| Compound | Space group | Case | Method | Remark | Result | experiment |
|---|---|---|---|---|---|---|
| monoclinic InSbTe₃ | Cm, No. 8 | - | rVV10 | - | density of states within about 0.4 eV of the Fermi level 0.291 states/eV per atom | - |
| tetragonal TiNbMnRu | P4mm, No. 99 | (110) slab, 10.7 Å slab | DFT (r2SCAN) | - | mean distance to the nearest neighbour 2.548 Å; distance between the film's outermost nuclei 8.765 Å; shortest distance between two atoms 2.395 Å | - |
| LaY5Sb3As3 | Cm | - | hybrid DFT (HSE06) | doubtful: it includes the strain energy of another functional's geometry | energy of mixing from LaY5Sb6 and LaY5As6 in the C2/m structure 30.87 meV/atom | - |
| NaSrLaF6 | P3 | O substituting for F (next to 8 F, 1 La, 1 Na and 2 Sr), 5.56% O | BEEF-vdW | - | net spin moment of the cell 1 μB; largest spin moment on one atom 0.722 μB | - |
| rhombohedral CdSnCl₆ | R-3, No. 148 | (11-20) slab, 9.4 Å slab | DFT (LDA) | - | calculated band gap 1.05 eV | - |
| hexagonal Sc₃Ru₂PdIn₃ | P-62m, No. 189 | (10-10) slab, 19.8 Å slab | PBEsol+DMFT | - | largest lasting moment of a d shell in the paramagnet 0.086 μB; largest instantaneous moment of a d shell 1.468 μB; mass enhancement of the quasiparticles 1.053 | - |
| CuAlSe2 | P42/m | (101) surface, 4.2 Å film | HSE12 | - | calculated smallest direct gap 3.260 eV | bulk CuAlSe2 (chalcopyrite, I-42d): band gap = 2.67 eV (298 K) |
| tetragonal CoPd₂ | I4/mmm, No. 139 | - | DFT (PBEsol) | - | density of states within about 0.4 eV of the Fermi level 1.064 states/eV per atom; spin polarisation near the Fermi level -63.31 %; largest spin moment on one atom 2.049 μB | - |
| rhombohedral Mg₂CdHg₄Te₇ | R3m, No. 160 | neutral Te monovacancy (site 3 of 7), 42-atom host supercell, chemical potentials taken from the elemental phases | PET-OMAD-S (machine-learned potential) | - | defect formation energy 1.27 eV | - |
| monoclinic Ge₄Si₁₁C | Cm, No. 8 | - | hybrid DFT (HSE06) | - | density of states within about 0.4 eV of the Fermi level 0.017 states/eV per atom | - |
| orthorhombic Cr₃GaC | Cmcm, No. 63 | - | optPBE-vdW | - | density of states within about 0.4 eV of the Fermi level 1.042 states/eV per atom; largest spin moment on one atom 0.001 μB | - |
| Ti₂Co₇ | - | (001) slab, thickness ≈ 12 Å, Ir substituted for the outermost Co | DFT (PBEsol) | - | mean distance to the nearest neighbour 2.384 Å; height between the outermost atoms 10.18 Å; distance from a replaced site to the nearest atom of the rest of the film 2.542 Å | - |
| monoclinic MgTl₂SiTeSe₃ | Cm, No. 8 | - | DFT (r2SCAN) | - | hole mass (harmonic mean over directions) 0.593 m_e; shear modulus (Hill average) 10.61 GPa; Young's modulus (Hill average) 27.55 GPa; energy of mixing from MgTl2SiTe4 and MgTl2SiSe4 in the I-42m structure 5.827 meV/atom; Poisson's ratio (Hill average) 0.299; longitudinal speed of sound in a polycrystal 2.489 km/s | - |
| tetragonal Au₆In | P4/mmm, No. 123 | - | MS0 | doubtful: the k-mesh, or the interpolation on it, may be too coarse | density of states within about 0.4 eV of the Fermi level 0.320 states/eV per atom | - |
| Ba2MgPd4In3 | P-4m2 | neutral Mg-on-Pd antisite (site 1 of 3), 30-atom cell | DFT (r2SCAN) | - | density of states within about 0.4 eV of the Fermi level 0.542 states/eV per atom | - |
| tetragonal Mg₅Cu₄Zn | P4/mmm, No. 123 | (101) slab, 9.2 Å slab | DFT (r2SCAN) | - | surface energy 1.24 J/m2 | - |
| monoclinic In₂AlAs₂Sb | Cm, No. 8 | - | HSE12 | - | calculated band gap 1.05 eV | - |
| rhombohedral MgB | R-3m, No. 166 | - | DFT (LDA) | - | density of states within about 0.4 eV of the Fermi level 0.224 states/eV per atom | - |
| monoclinic W₅Ag₂ | C2/m, No. 12 | (110) slab, 4.4 Å slab | PET-MAD-S 1.6 (machine-learned potential) | - | surface energy 2.75 J/m2 | - |
| trigonal HfTaS₂Te₂ | P3m1, No. 156 | neutral Hf monovacancy, 24-atom host supercell, chemical potentials taken from the elemental phases | r2SCAN+D3(BJ) | - | defect formation energy 4.58 eV | - |
| MgCd2SSe2 | Cmc21 | (010) surface, 3.6 Å film | DFT (r2SCAN) | - | surface energy 0.35 J/m2 | - |
| Ca2SnO4 | Pbam | Si substituting for Sn, 1 in 4 | hybrid DFT (HSE06) | - | substitution energy -1.97 eV | - |
| trigonal CdZn₇O₈ | P3m1, No. 156 | neutral O monovacancy (site 1 of 8), 48-atom simulation cell | EV93 | - | calculated widest gap near the Fermi level 0.593 eV; calculated gap between filled and empty levels 0.593 eV | - |
| hexagonal LiBa₂AgP₂ | P-6m2, No. 187 | (11-20) slab, 4.4 Å slab | hybrid DFT (HSE06) | - | ionization energy 2.83 eV | - |
| L12-ordered Fe₃Pt | - | Sn on the Pt site, substituted fraction x = 1/8 | DFT (PBEsol) | - | substitution energy 0.40 eV | - |
| orthorhombic Pt₆Ni₅Zn | Immm, No. 71 | (001) slab, 11.4 Å slab | DFT (PBEsol) | - | density of states within about 0.2 eV of the Fermi level 1.427 states/eV per atom; spin polarisation near the Fermi level -39.68 %; largest spin moment on one atom 0.710 μB | - |
| M-type GdTaO4 | C2/c | Rh substituting for Ta, 1 in 4 | DFT (PBEsol) | - | calculated widest gap near the Fermi level 1.155 eV; calculated gap between filled and empty levels 0.000 eV | - |
| monoclinic Pt₅Cu | C2/m, No. 12 | (110) slab, 10.7 Å slab | hybrid DFT (HSE06) | - | work function 5.14 eV | - |
| tetragonal MnIr₄Ga₃ | I4/mmm, No. 139 | Mg on the Mn site, substituted fraction x = 1/4 | PBEsol+DMFT | - | largest lasting moment of a d shell in the paramagnet 3.848 μB; largest instantaneous moment of a d shell 3.967 μB | - |
| orthorhombic VPtB | Cmcm, No. 63 | (001) slab, 10.2 Å slab | DFT (r2SCAN) | - | mean distance to the nearest neighbour 2.065 Å; distance between the film's outermost nuclei 8.835 Å; shortest distance between two atoms 1.736 Å | - |
| tetragonal Mg₂ScZn | P4mm, No. 99 | - | MACE-MPA-0 (machine-learned potential) | - | volume 20.5 Å³/atom | - |
| rhombohedral Rb₃Na₂AuSb₂ | R-3m, No. 166 | (11-20) slab, 11.5 Å slab | DFT (PBEsol) | - | surface energy 0.33 J/m2 | - |